1. SiCl4 adsorbed on amorphous SiO2 with 4.1 Si-CH3 per nm², coverage 0.69 per nm², intact: ωB97M-V//r²SCAN+rVV10 (remark: not checked against measurements; one small patch, and a learned potential made the glass; at best metastable, as a reacted form is lower in r2SCAN+rVV10) adsorption energy (negative if bound) -0.46 eV